Simulation summary

We ran PBE0 on B$_6$PN$_5$ (space group No. 157) and found that its calculated band gap is 5.49 eV. We ran PBE+U on K2Mn3GaO8 (space group C2/m) and found that its V/N is 13.0 Å³ per atom.